compound; symmetry; method; remark; highest optical phonon frequency at Γ [cm⁻¹]
Cu₄P; I4/m; r²SCAN; without LO-TO splitting; 224
K₃LuBr₆; C2/m; GGA-PBEsol; without LO-TO splitting; 167